DFT results

| crystal | system | functional | remark | energy relative to AcBbA BaAcB stacking [meV per unit cell] | vdW gap d<sub>vdW</sub> (atomic plane to atomic plane) [Å] |
|---|---|---|---|---|---|
| bilayer of α-In2Se3-type Al2Se3 (fourfold side down) on α-In2Se3-type Al2Se3 (fourfold side up) midway between AcBbA BaAcB and AcBbA CbBaC stacking | site order: bottom to top, uppercase = anion | r2SCAN+rVV10 | not checked against measurements | 12.65 | 3.502 |